Computed values

aqueous cleavage of the B-N bond of B(OH)2-NHB(NH2)2 (a cluster model of boron nitride) by F⁻, microsolvated by 3 extra waters, 1 mol/L etchant, associative route
functional: LC-ωPBE-D3(BJ)/SMD//B3LYP-D4
remark: this method missed its lab check
ΔG(separated reactants → adduct IM3) at 25 °C: 62.2 kJ mol⁻¹
relative Gibbs energy of TS4 (B-N bond breaking, 25 °C, separated reactants set to zero): 81.2 kJ mol⁻¹
Gibbs free energy of the product complex relative to the separated reactants at 25 °C: 14.3 kJ mol⁻¹